DFT results

compound, space group, system, functional, result, lab value
LaSr4, #166, -, OFR2, formation energy 0.12 eV per atom, -
In4AlP4Sb, #44, -, hybrid DFT (HSE06), lowest optical phonon at the zone centre (negative if imaginary) 41.61 cm⁻¹, -
MgHg6Te7, R3m, -1.6% uniaxial strain along [0001], HISS, calculated band gap 0.52 eV, -
TiO2, Fd-3m, -, DFT (r2SCAN), density 3.634 g/cm³; mean distance to the nearest neighbour 1.966 Å; lattice constant a 8.359 Å; mean distance from the O site to its 3 nearest neighbours 1.966 Å, TiO2 (α): density 4.14 g/cm³
SiSn, #51, +2.4% biaxial strain in the (001) plane, DFT (r2SCAN), lattice constant a 4.285 Å; lattice constant b 4.361 Å; lattice constant c 5.930 Å; density 4.399 g/cm³; mean distance to the nearest neighbour 2.549 Å; shortest distance from Si to its first shell of neighbours 2.474 Å, -
Lu2PbI2, R-3m, -0.75% biaxial strain in the (0001) plane, DFT (LDA), density of states within about 0.2 eV of the Fermi level 0.177 states/eV per atom, -
InAl5P3Bi3, #156, on the lattice of InAl5P3Sb3, DFT (r2SCAN), density of states within about 0.4 eV of the Fermi level 0.121 states/eV per atom, -
IrAgIn2, #47, on the lattice of IrRhIn2, DFT (r2SCAN), "density of states within about 0.2 eV of the Fermi level 0.307 states/eV per atom; mean Fermi velocity 7.792 10⁵ m/s; Drude plasma energy (mean over directions) 6.000 eV; resistivity times mean free path, ρλ (mean over directions) 12.94 10⁻¹⁶ Ω m²", -